[r2SCAN] RuDySi2 (Cmcm): heat of formation = -0.87 eV per atom
[rev-vdW-DF2] Mo3Ti2S (P4/nmm): cell volume per atom = 15.7 Å^3/atom
[r2SCAN] EuLaN3 (Cmcm), He_i: Eb of one added He atom = -1.54 eV, ΔV_rel(He_i) = 7.1 Å³, ΔM_tot of the cell on adding one He atom = -0.03 μB
[r2SCAN] Zr10Cu4Lu5N20 (Cm): cell volume per atom = 12.8 Å^3/atom